* inward diffusion of H at the Mo/Si-terminated tetragonal MoSi2(110) surface, the most weakly bound atom of an adsorbed layer of 9.3 H atoms/nm² (5 per cell), with the others left on the surface, from its most stable site on the surface to that up to 2.15 Å deep, no tunneling: rev-vdW-DF2 + harmonic transition-state theory (remark: not checked against measurements; metastable, as a structure with two adatoms bonded lies lower) log₁₀(k/s⁻¹) at 200 °C -0.7, log₁₀(k/s⁻¹) at 300 °C 1.7, log₁₀(k/s⁻¹) at 400 °C 3.4